antipolar orthorhombic (Pbca) Hf0.25Zr0.75O2 with Ga on 6.25% of the cation sites and compensating vacancies on 1.56% of the O sites, stress-free, one quasi-random Zr23Hf7Ga2O63 cell; HSE06 on r²SCAN+rVV10 geometries (remark: not checked against measurements); offset of the highest occupied level from that of the polar Pca2_1 phase, aligned at the anions: -0.03 eV; ΔEC relative to the polar Pca21 phase (aligned at the anions): 0.07 eV
selenium-substituted monoclinic ZrO2, space group P21/c, with Se on 3.12% of anion sites, supercell of Zr32O62Se2, σij = 0 for all components; HSE06 on r²SCAN+rVV10 geometries (remark: not checked against measurements); offset of the highest occupied level from that of the polar Pca2_1 phase, aligned at the anions: -0.64 eV; ΔEC relative to the polar Pca21 phase (aligned at the anions): -0.04 eV
monoclinic (P21/c) Hf0.5Zr0.5O2 with N on 3.12% of the anion sites and F on 3.12% of the anion sites, stress-free, one quasi-random Hf16Zr16O60N2F2 cell; HSE06 on r²SCAN+rVV10 geometries (remark: not checked against measurements); offset of the highest occupied level from that of the polar Pca2_1 phase, aligned at the anions: 0.02 eV; ΔEC relative to the polar Pca21 phase (aligned at the anions): -0.20 eV
non-polar orthorhombic (Pbcn) HfO2 with Se on 1.56% of the anion sites, supercell of Hf32O63Se, σij = 0 for all components; HSE06 on r²SCAN+rVV10 geometries (remark: not checked against measurements); offset of the highest occupied level from that of the polar Pca2_1 phase, aligned at the anions: -0.34 eV; ΔEC relative to the polar Pca21 phase (aligned at the anions): -0.01 eV